Computed values

Crystal  System  Theory  Remark  Result
gaseous IrCl3(OH)  name: trichloro(hydroxo)iridium  B2GP-PLYP-D3(BJ)//ωB97X-D3(BJ)  not checked against measurements  IP_vert 10.75 eV; adiabatic IP 9.12 eV; electron affinity (vertical) 3.99 eV; EA_adiab 4.16 eV; anion vertical electron detachment energy (VEDE) 4.32 eV
gaseous SiCl3(NCO)  name: trichloro(isocyanato)silane  binary-encounter-Bethe (BEB) theory on Hartree-Fock orbitals with an ωB97M-V threshold  not checked against measurements  peak electron-impact TICS 14.6 Å²; peak position of the electron-impact ionization cross section 80 eV
amorphous TiO2 with 4.1 OH per nm²  HfCl4 adsorbed on a full inhibitor layer of (dimethylamino)trimethylsilane (bound by SiMe3(NMe2) + H* → SiC3H9* + C2H7N; 3.4 per nm²), 1.46 nm² cell  HSE06-D3(BJ)//r²SCAN+rVV10  not checked against measurements; it binds more strongly between the inhibitors; one patch of a glass that a learned potential made  E_ads of the molecule (negative = bound) -0.57 eV
amorphous InGaZnO₄ quenched at 270 K/ps  O atom (bonded to 2 In and 2 Zn at 1.90 to 2.28 Å) (the higher in coupling of 2 such), no defects, quench #6  r2SCAN  such values missed their lab check; a learned potential made the glass  C_Q(¹⁷O) 1.34 MHz; η_Q 0.80
methylated a-SiO₂ representing SiOCH, with surface densities of 2.8 nm⁻² for Si-CH₃ and 1.4 nm⁻² for OH  tricarbonyl(trimethylenemethane)ruthenium adsorbed on a full inhibitor layer of octylphosphonic acid (bound by OctPO3H2 + OH* → PC8H18O3* + H2O; 0.7 per nm²), 1.45 nm² supercell  transition-state theory on ωB97M-V//r²SCAN+rVV10  not checked against measurements; one patch of a glass that a learned potential made; the slab may have a lower form; with estimated vibrations  activation energy of non-dissociative desorption at 250 °C (Arrhenius) 0.58 eV; log10 of the first-order rate constant for molecular desorption in s⁻¹ at 150 °C 10.6; log10 of the first-order rate constant for molecular desorption in s⁻¹ at 250 °C 11.9; log10 of the first-order rate constant for molecular desorption in s⁻¹ at 350 °C 12.8
ZrO₂:Ge (Pca2₁, Ge on 9.38% of cation sites)  zero stress, single Zr₂₉Ge₃O₆₄ SQS, single domain, axis 1 ∥ long axis, axis 3 ∥ P (fluorite reference)  HSE06  not checked against measurements; the polar phase is strongly distorted  e33 piezoelectric coefficient -2.17 C/m2; e31 piezoelectric coefficient -2.72 C/m2; e32 piezoelectric coefficient -2.20 C/m2; e15 piezoelectric coefficient -0.55 C/m2; e24 piezoelectric coefficient 1.21 C/m2
short-circuited Mo(110)/Hf₀.₅Zr₀.₅O₂(001)/Mo(110) capacitor with a polar Pca2_1 film  8 cation planes thick, ordered alloy, bcc Mo strained to fit the film, abrupt single-domain model, polarization counted from cubic fluorite, with Al in place of all the outermost cations and 1/2 O removed for each outermost cation at its top interface, polarized away from the top interface, planes counted from the interface that the polarization points away from  r²SCAN+rVV10  not checked against measurements  mean net Bader charge on the cations of cation layer 7 2.66 e; mean net Bader charge on the cations of cation layer 8 2.29 e
polar orthorhombic (Pca21) Hf0.5Zr0.5O2 with W on 6.25% of the cation sites and compensating vacancies on 3.12% of the cation sites  stress-free, one quasi-random Zr15Hf14W2O64 cell  HSE06  not checked against measurements  a-axis lattice constant 5.273 angstrom; b 5.027 angstrom; c 5.063 angstrom
HfI₄ on fluorinated monoclinic HfO₂(1̄11) with 18.3 F/nm²  0.76 intact molecules per nm²  ωB97M-V//r²SCAN+rVV10  not checked against measurements; the surface is metastable, as it has a lower form; at best metastable, as a reacted form is lower in r2SCAN+rVV10; a bond of the surface opens  adsorption energy (negative if bound) -1.25 eV
clean p(2×2)-reconstructed Si(100) surface with asymmetric (buckled) dimers after uptake of 1.7 Br atoms/nm²  1.18 nm² surface cell  r²SCAN+rVV10  this method missed its lab check on level shifts  E_v of the slab's upper half relative to E_vac -5.56 eV; E_CBM − E_vac for the slab's top half -5.01 eV
adsorbed Pt cluster of size n = 4 on Mo(110)  no reaction with the surface  r²SCAN+rVV10  this method missed its lab check  energy of the heaped or upright form less the flat-lying form 2.24 eV
gas-phase ion-pair formation e⁻ + EtNH2 → NH2CH2CH2⁺ (rearranged) + H⁻ + e⁻  parent molecule: ethylamine  r²SCAN-D4//ωB97X-D3(BJ)  not checked against measurements  thermodynamic threshold energy at 0 K 8.75 eV